Task: estimate the LDA result for Fe6Ga2B (P-62m).
Answer: formation energy per atom -0.21 eV atom⁻¹

Q: What does HISS give for a neutral vacant tellurium site (site 2 of 2) in La4Te3S (R-3m) (32-atom cell)?
A: The electronic density of states near the Fermi level (within about 0.4 eV) is 0.462 states/eV per atom.

Q: What does optB88-vdW give for Sr2Rh (Fm-3m) (remark: doubtful: it includes the strain energy of another functional's geometry)?
A: The formation energy per atom is -0.26 eV atom⁻¹.

Q: What does GGA-PBEsol give for a silicon atom occupying an aluminum lattice site in Zr2InAl (P4/mmm) (1 in 8)?
A: The ΔE_sub is -0.43 eV.

Task: estimate the r²SCAN result for Ta3NbMo4 (Im-3m) (remark: doubtful).
Answer: Hill-averaged shear modulus GH 80.42 GPa, Hill-averaged Young's modulus 216.8 GPa, stiffness matrix element C11 399.8 GPa, νH 0.348, polycrystalline longitudinal elastic wave velocity vl 5.205 km/s and isotropic aggregate VS 2.514 km/s

Q: What does MS-PBEl give for the (0001) surface of SnTe2 (P-3m1) (5.7 Å film) (remark: doubtful: it includes the strain energy of another functional's geometry)?
A: The surface energy per unit area is 0.06 J/m^2.

Q: What does PET-OMAD-S (machine-learned potential) give for Pd5Pt3Zn3 (Cm)?
A: The isotropic aggregate VS is 1.923 km/s and the Debye temperature (elastic) is 266.1 K.

Q: What does r2SCAN-L give for a hafnium atom occupying a zirconium lattice site in Zr3TiWSi3 (P-6c2) (1 in 12) (remark: doubtful: it includes the strain energy of another functional's geometry)?
A: The ΔE_sub is 0.09 eV.

Task: estimate the HSE result for neutral antisite magnesium on the lead sublattice (site 2 of 2) in MgPb2SnTe4 (P2/m) (32-atom cell).
Answer: calculated largest energy gap near the Fermi level 0.544 eV and calculated HOMO-LUMO gap 0.544 eV

Task: estimate the r²SCAN result for iron carbide (Pnma).
Answer: net spin moment 1.59 μ_B/atom
Measurements on it find a saturation moment per atom of 1.2 μB (cementite, 291 K, average per Fe atom at 18 C).

Task: estimate the r²SCAN result for the (010) face of AgAl3 (Pmmn) (4.0 Å film).
Answer: surface energy per unit area 1.16 J/m^2

Q: What does GGA-PBEsol give for AuSnInSe3 (Cmcm)?
A: The formation energy per atom is -0.35 eV atom⁻¹.

Task: estimate the GGA-PBEsol result for the (110) face of MgTi2Nb (P4/mmm) (9.3 Å film).
Answer: electronic density of states near the Fermi level (within about 0.2 eV) 1.377 states/eV per atom

Q: What does r²SCAN give for a cadmium atom occupying a copper lattice site in Cu2Al3 (P-3m1) (1 in 12)?
A: The electronic density of states near the Fermi level (within about 0.4 eV) is 0.251 states/eV per atom.

Task: estimate the MGGAC result for VHf3NbC5 (Imm2).
Answer: electronic density of states near the Fermi level (within about 0.2 eV) 0.281 states/eV per atom

Task: estimate the LDA result for the (010) face of Sb4Se3Te3 (Immm) (9.1 Å film).
Answer: work function φ 4.54 eV

Q: What does r²SCAN give for the (11-20) surface of Sn2Ge3SeTe4 (R3m) (6.4 Å film)?
A: The electron affinity is 4.22 eV.

Task: estimate the r2SCAN+SOC result for the (10-11) face of Mg4YCu2 (R-3m) (8.1 Å film) (remark: doubtful: it includes the strain energy of another functional's geometry).
Answer: surface energy per unit area 1.01 J/m^2

Q: What does HSE give for CaMg2Hg3O6 (C2/m) (remark: doubtful)?
A: The me* is 0.52 m0.

Task: estimate the HSE result for neutral antisite aluminum on the lanthanum sublattice in LaAl3Ge2 (P6_3/mmc) (48-atom cell).
Answer: electronic density of states near the Fermi level (within about 0.4 eV) 0.342 states/eV per atom

Task: estimate the TM result for Au3Sn3Bi (R-3).
Answer: electronic density of states near the Fermi level (within about 0.4 eV) 0.422 states/eV per atom

Task: estimate the r²SCAN result for Pt substituting for Pd (next to 4 Hf and 8 Pd) in HfMnPd6 (P4/mmm) (1 in 24).
Answer: electronic density of states near the Fermi level (within about 0.4 eV) 0.645 states/eV per atom, spin polarization ratio near the Fermi energy 0.48 %, net magnetic moment of the simulation cell (spin only) 18.39 Bohr magnetons and largest atomic spin magnetic moment 4.335 Bohr magnetons

Task: estimate the r2SCAN+SOC result for neutral antisite niobium on the titanium sublattice (site 1 of 3) in NbTi3O8 (Pmm2) (24-atom cell, from the pure elements) (remark: doubtful: it includes the strain energy of another functional's geometry).
Answer: formation energy 2.32 eV

Task: estimate the GGA-PBEsol result for Fe substituting for Co (site 1 of 3) in UCo3 (C2/m) (1 in 27).
Answer: ΔE_sub 0.18 eV